DFT results

Calculations on R-niobium(V) oxide ([010], [001] shear strain component = +1.8%) with DFT (PBEsol) yield a lowest optical phonon at the zone centre (negative if imaginary) of 118.7 cm⁻¹, a mean electronic relative permittivity of 5.249 and a long-wavelength refractive index (mean over directions) of 2.291. Experimentally, unstrained Nb2O5 (B, C2/c) has a refractive index of 2.64 (at 632.8 nm).

Calculations on ordered CaHg₀.₅Zn₀.₅S₂ (#160) with PET-MAD-S 1.6+D3(BJ) (machine-learned potential) yield a lowest optical phonon at the zone centre (negative if imaginary) of 12.75 cm⁻¹.

Calculations on YTeBr (Pmmn) (-1% biaxial strain in the (001) plane) with PET-MAD-S 1.6+D3(BJ) (machine-learned potential) yield an energy relative to the unstrained cell of 1.868 meV/atom and a mean in-plane stress, positive in tension of -0.884 GPa.

Calculations on LaPdGe₂Si (#107) (biaxial ε_∥ = -2%, (100) plane) with OFR2 yield a density of states within about 0.2 eV of the Fermi level of 0.276 states/eV per atom and a mean in-plane stress, positive in tension of -3.297 GPa.